Computed values

compound; symmetry; case; method; average volume per atom [Å³/atom]
Mg4YSc3Ir2; Amm2; -1.5% biaxial strain in the (010) plane; DFT-HSE06; 21.3